Compound & Case & Functional & Remark & Energy of the pre-reaction complex relative to the gas-phase molecule and the bare glass [eV] \\
\hline
a-Si:H with C_H = 10 at.% (simulation cell: H12Si108) & reaction Si-Si + HF → Si-F + H-Si of one molecule with one Si-Si bond, at one 2.45 Å bond selected for its low-energy transition state, attacked Si coordinated to 4 Si, leaving Si to 4 Si at 102°, 114° and 118° to that bond & r2SCAN on r2SCAN+rVV10 geometries & not checked against measurements; a learned potential made the glass; some cells of the glass have a lower form & -0.08 \\
amorphous SiOCN containing 11 atomic percent hydrogen (modeled as Si40O40N18C10H14) & reaction Si-C + H2 → Si-H + H-C of one molecule with one Si-C bond, at one 1.98 Å bond picked for a low transition state, with the attacked Si bonded to 2 O, 1 N and 1 C, and the leaving C to 2 H and 2 Si at angles of 97°, 109° and 140° to the bond & r2SCAN on r2SCAN+rVV10 geometries & not checked against measurements; the glass is a bond-switching model & -0.02 \\
a-Ta3N5 & reaction Ta-N + H2O → Ta-OH + H-N of one molecule with one Ta-N bond, local geometry of one site picked for low-energy transition and final states: 1.93 Å bond from the attacked Ta (6 N ligands) to the leaving N (bound to 2 Ta, 145° apart) & r2SCAN on r2SCAN+rVV10 geometries & not checked against measurements; a learned potential made the glass; other bonds change too; the search is unsure in glasses with a metal & -0.19 \\
SiN:H (amorphous, H content 20 at.%, model Si44N62H26) & reaction Si-H + H2S → Si-SH + H2 of one molecule with one Si-H bond, one representative bond, length 1.48 Å, reacting Si center with 1 H and 3 N neighbors, departing H with 1 Si & PBE0-D3(BJ) on r2SCAN+rVV10 geometries & not checked against measurements; the glass is a bond-switching model & 0.37 \\
amorphous HfSiO4 & reaction Hf-O + NH3 → Hf-NH2 + H-O of one molecule with one Hf-O bond, at one 2.16 Å bond picked as typical, with the attacked Hf bonded to 7 O, and the leaving O to 3 Hf at angles of 90° and 147° to the bond & PBE0-D3(BJ) on r2SCAN+rVV10 geometries & not checked against measurements; a learned potential made the glass; other bonds change too; the search is unsure in glasses with a metal & -0.86 \\
methyl-terminated OSG (SiCOH) with Me/Si = 1.0 (Si22C22O33H66 cell) & reaction Si-CH3 + HCl → Si-Cl + CH4 of one molecule with one Si-CH3 bond, 1.85 Å bond selected for a low-energy activated complex, first shell of 2 O and 2 C for the attacked Si, 3 H and 1 Si for the leaving C, Si–C–neighbor angles 111°, 111°, 113° & r2SCAN on r2SCAN+rVV10 geometries & not checked against measurements; the glass is a bond-switching model & -0.12 \\
BPSG with an atomic ratio B:P:Si = 3:2:14 (modeled as Si28B6P4O75) & reaction B-O + HCl → B-Cl + H-O of one molecule with one B-O bond, for one 1.37 Å B–O bond chosen for a low-energy transition state, attacked B bonded to 3 O, leaving O bonded to 1 B and 1 Si with a bond angle of 127° & r2SCAN+rVV10 & not checked against measurements; the glass is a bond-switching model & -0.25 \\
SiO2 (amorphous, Si:OH = 6:1, model formula Si36O75H6) & reaction Si-O + NH3 → Si-NH2 + H-O of one molecule with one Si-O bond, one typical bond, r = 1.61 Å, θ(Si–O–Si) = 134°, nearest neighbors of attacked Si: 4 O, of leaving O: 2 Si & PBE0-D3(BJ) on r2SCAN+rVV10 geometries & not checked against measurements; the glass is a bond-switching model & -0.37 \\
hydrogenated amorphous silicon carbide (SiC:H) with 42% H (modelled as Si40C44H60) & reaction Si-Si + NH3 → Si-NH2 + H-Si of one molecule with one Si-Si bond, at one 2.21 Å bond picked as typical, with the attacked Si bonded to 1 H, 2 C and 1 Si, and the leaving Si to 3 C and 1 Si at angles of 88°, 100° and 115° to the bond & r2SCAN on r2SCAN+rVV10 geometries & not checked against measurements; the glass is a bond-switching model & 0.18 \\
FSG (SiOF) with 7 at.% F (modeled as Si36F8O68) & reaction Si-F + HCl → Si-Cl + HF of one molecule with one Si-F bond, one representative bond, length 1.57 Å, reacting Si center with 1 F and 3 O neighbors, departing F with 1 Si & rev-vdW-DF2 on r2SCAN+rVV10 geometries & not checked against measurements; the glass is a bond-switching model & -0.37 \\
a-CaMgSi2O6 & reaction Si-O + H2O → Si-OH + H-O of one molecule with one Si-O bond, one site chosen for a low-lying TS, d(Si–O) = 1.7 Å, ∠Si–O–Si = 126°, 5 O on the attacked Si, 2 Si on the leaving O & PBE0-D3(BJ) on r2SCAN+rVV10 geometries & not checked against measurements; a learned potential made the glass; other bonds change too; the search is unsure in glasses with a metal & -0.56 \\
amorphous ZrO2 & reaction Zr-O + H2 → Zr-H + H-O of one molecule with one Zr-O bond, at one 2.12 Å bond picked as typical, with the attacked Zr bonded to 7 O, and the leaving O to 3 Zr at angles of 107° and 108° to the bond & rev-vdW-DF2 on r2SCAN+rVV10 geometries & not checked against measurements; a learned potential made the glass; the search is unsure in glasses with a metal & 1.30 \\
amorphous AlN & reaction Al-N + H2 → Al-H + H-N of one molecule with one Al-N bond, at one 1.97 Å bond picked as typical, with the attacked Al bonded to 4 N, and the leaving N to 4 Al at angles of 89°, 107° and 112° to the bond & r2SCAN+rVV10 & not checked against measurements; a learned potential made the glass; the search is unsure in glasses with a metal & 1.28 \\
a-SrTiO3 & reaction Sr-O + H2O → Sr-OH + H-O of one molecule with one Sr-O bond, for cleavage of one typical Sr–O bond of length 2.59 Å, Sr center bound to 7 O, departing O bound to 1 Ti and 3 Sr, angles at O of 106°, 110° and 118° to the bond & r2SCAN on r2SCAN+rVV10 geometries & not checked against measurements; a learned potential made the glass; other bonds change too; the search is unsure in glasses with a metal & -0.02 \\
amorphous SiBCN containing 8 atomic percent hydrogen (modeled as Si28B24N54C8H10) & reaction B-N + NH3 → B-NH2 + H-N of one molecule with one B-N bond, one typical site, d(B–N) = 1.44 Å, attacked B bound to 2 N + 1 C, leaving N to 2 B + 1 Si, ∠(attacked–leaving–neighbor) = 98°, 129° & r2SCAN+rVV10 & not checked against measurements; the glass is a bond-switching model; this glass's gap and easiest reactions may be those of defects & -0.33 \\
hydrogenated amorphous silicon carbonitride (SiCN:H) with 39% H (modelled as Si36N22C28H54) & reaction Si-N + HBr → Si-Br + H-N of one molecule with one Si-N bond, at one 1.77 Å bond picked as typical, with the attacked Si bonded to 1 N and 3 C, and the leaving N to 3 Si at angles of 113° and 119° to the bond & r2SCAN on r2SCAN+rVV10 geometries & not checked against measurements; the glass is a bond-switching model; the molecule is no longer intact at the start & -0.20 \\
a-Si4O5N2 & reaction Si-O + H2O → Si-OH + H-O of one molecule with one Si-O bond, attack at the Si of one SiO3N1 unit, 1.64 Å bond picked for low saddle-point energy, leaving O shared by 2 Si with a bridging angle of 94° & PBE0-D3(BJ) on r2SCAN+rVV10 geometries & not checked against measurements; a learned potential made the glass & -0.52 \\
a-Al2O3 & reaction Al-O + CH3OH → Al-OCH3 + H-O of one molecule with one Al-O bond, one representative scissile bond (1.81 Å), attacked Al centre bound to 4 O, leaving-group O bound to 4 Al at 105°, 106° and 109° to the scissile bond & r2SCAN on r2SCAN+rVV10 geometries & not checked against measurements; a learned potential made the glass; other bonds change too; the search is unsure in glasses with a metal; includes a lasting rearrangement of the glass & 4.13 \\
amorphous porous organosilicate (SiCOH) with a 2:3 molar ratio of methyl groups to silicon (Si27C18O45H54 structural model) & reaction Si-O + HCl → Si-Cl + H-O of one molecule with one Si-O bond, attack at the Si of one SiO3C1 unit, 1.63 Å bond picked for low saddle-point energy, leaving O shared by 2 Si with a bridging angle of 144° & r2SCAN on r2SCAN+rVV10 geometries & not checked against measurements; the glass is a bond-switching model & -0.14 \\
amorphous Si3N4 & reaction Si-N + H2S → Si-SH + H-N of one molecule with one Si-N bond, at one 1.81 Å bond picked as typical, with the attacked Si bonded to 4 N, and the leaving N to 3 Si at angles of 114° and 125° to the bond & rev-vdW-DF2 on r2SCAN+rVV10 geometries & not checked against measurements; a learned potential made the glass; other bonds change too & 3.58 \\
amorphous Zr2Al2O7 & reaction Al-O + NH3 → Al-NH2 + H-O of one molecule with one Al-O bond, at one 1.79 Å bond picked for a low product, with the attacked Al bonded to 4 O, and the leaving O to 2 Al and 1 Zr at angles of 112° and 135° to the bond & r2SCAN+rVV10 & not checked against measurements; a learned potential made the glass; other bonds change too; the search is unsure in glasses with a metal & 0.93 \\
Si52N56H16 model of Si-rich a-SiN:H with 13% hydrogen content & reaction Si-H + HF → Si-F + H2 of one molecule with one Si-H bond, at one 1.49 Å bond picked for a low transition state, with the attacked Si bonded to 1 H, 2 N and 1 Si, and the leaving H to 1 Si & r2SCAN on r2SCAN+rVV10 geometries & not checked against measurements; the glass is a bond-switching model & -0.47 \\
amorphous Si2N2O & reaction Si-O + HF → Si-F + H-O of one molecule with one Si-O bond, at one 1.63 Å bond picked for a low transition state, with the attacked Si bonded to 3 O and 1 N, and the leaving O to 2 Si at an angle of 122° to the bond & PBE0-D3(BJ) on r2SCAN+rVV10 geometries & not checked against measurements; a learned potential made the glass & -0.48 \\
Si32P4O74 model of phosphosilicate glass with one phosphorus atom per eight silicon atoms & reaction Si-O + H2O → Si-OH + H-O of one molecule with one Si-O bond, one typical bond, r = 1.6 Å, θ(Si–O–Si) = 161°, nearest neighbors of attacked Si: 4 O, of leaving O: 2 Si & rev-vdW-DF2 on r2SCAN+rVV10 geometries & not checked against measurements; the glass is a bond-switching model & -0.31 \\